{"compound": "a-InZnO (In:Zn = 2:1)", "system": "H atom (of a hydroxyl; nearest O at 0.975 and 2.60 Å; its O has In at 2.22 Å (which has 5 O), In at 2.30 Å (5 O), In at 2.44 Å (6 O); H at 1.70 Å) at two interstitial H from a split H2 (charge 0; as one H on metal and a hydroxyl; the metals nearest to either H are Zn at 1.7 Å, In at 2.1 Å, In at 2.6 Å, In at 2.8 Å and In at 2.9 Å)", "method": "DFT-r2SCAN", "remark": "such values missed their lab check, which had only other elements; a learned potential made the glass", "²H quadrupole coupling C_Q (eQV_zz/h) [MHz]": 0.270, "electric-field-gradient (EFG) asymmetry η": 0.02}
{"compound": "a-InGaZnO (In:Ga:Zn = 5:1:6)", "system": "H atom (neighbours Zn at 1.63 Å (which has 3 O), Zn at 1.65 Å (3 O); nearest O at 2.89 and 2.91 Å) at an O vacancy holding one H (charge -1; as H on metal; the missing O was bonded to 1 In and 2 Zn; nearest metals Zn at 1.9 Å, Zn at 2.0 Å, In at 2.4 Å, In at 2.7 Å and Zn at 2.8 Å)", "method": "DFT-r2SCAN", "remark": "such values missed their lab check, which had only other elements; a learned potential made the glass; metals trap two of the electrons, and in HSE06 such forms are almost never as stable as charge +1", "²H quadrupole coupling C_Q (eQV_zz/h) [MHz]": 0.085, "electric-field-gradient (EFG) asymmetry η": 0.21}
{"compound": "amorphous InGaZnO4 quenched at 270 K/ps", "system": "H atom (neighbours Zn at 1.66 Å (which has 4 O), In at 1.93 Å (5 O); nearest O at 2.39 and 2.48 Å) at an O vacancy with one H 3.0 Å away (charge -1; as H on metal; the missing O was bonded to 1 In, 1 Ga and 1 Zn; the metals nearest to the vacant site are Zn at 1.6 Å, In at 2.0 Å, Ga at 2.5 Å, Zn at 3.1 Å and Zn at 3.5 Å)", "method": "DFT-r2SCAN", "remark": "such values missed their lab check, which had only other elements; a learned potential made the glass; it may ionize in a larger cell; metals trap two of the electrons, and in HSE06 such forms are almost never as stable as charge +1; includes a lasting rearrangement of the glass", "²H quadrupole coupling C_Q (eQV_zz/h) [MHz]": -0.039, "electric-field-gradient (EFG) asymmetry η": 0.59}
{"compound": "a-InGaZnO (In:Ga:Zn = 1:4:1)", "system": "H atom (neighbours Ga at 1.57 Å (which has 3 O); nearest O at 2.40 and 2.73 Å) at an O vacancy with one H 3.1 Å away (charge -1; as H on metal; the missing O was bonded to 3 Ga; the metals nearest to the vacant site are Ga at 1.6 Å, Ga at 2.3 Å, Ga at 2.6 Å, Ga at 3.0 Å and Zn at 3.2 Å)", "method": "HSE06 on r2SCAN geometries", "remark": "such values missed their lab check, which had only other elements; a learned potential made the glass; it may ionize in a larger cell; metals trap two of the electrons, and in HSE06 such forms are almost never as stable as charge +1; includes a lasting rearrangement of the glass", "²H quadrupole coupling C_Q (eQV_zz/h) [MHz]": 0.079, "electric-field-gradient (EFG) asymmetry η": 0.18}